Simulation summary

With r2SCAN+rVV10, we obtain for Cmcm FeAl6(100) on Pa-3 RuTe2(110) a shortest distance across of 2.42 Å and an interface dipole of -0.801 eV.

With r2SCAN+rVV10, we obtain for Fm-3m Au(111) on R-3 Y6WO12(10-11) a shortest distance across of 2.25 Å and an interface dipole of 1.16 eV.

Calculations on body-centered cubic Mo(111) grown on tetragonal SrMoO4(001) with r2SCAN+rVV10 yield a shortest distance across of 1.90 Å and an interface dipole of 0.400 eV.

With r2SCAN+rVV10, we obtain for TaN(10-10) [P-62m] grown on monoclinic La2Si2O7(001) a shortest distance across of 1.94 Å.

Calculations on Fm-3m Rh2P(110) on Pm-3m Rb3AuO(110) with r2SCAN+rVV10 yield a shortest distance across of 3.47 Å and an interface dipole of 3.31 eV.

With r2SCAN+rVV10, we obtain for rhombohedral Bi(01-12) grown on tetragonal PrOBr(001) a shortest distance across of 3.67 Å and an interface dipole of 0.0432 eV.

With r2SCAN+rVV10, we obtain for P6422 TaSi2(0001) on P212121 BaSiO3(001) a shortest distance across of 1.90 Å and an interface dipole of 3.27 eV.

Calculations on orthorhombic Sn2S3(001) grown on trigonal SiO2(01-11) with r2SCAN+rVV10 yield a shortest distance across of 1.99 Å.